Calculated properties

In4P3N (space group No. 215) by DFT (PBE) => calculated VBM–CBM gap 0.00 eV
ScInSi2O7 (space group No. 5) by DFT (PBE) => calculated VBM–CBM gap 3.50 eV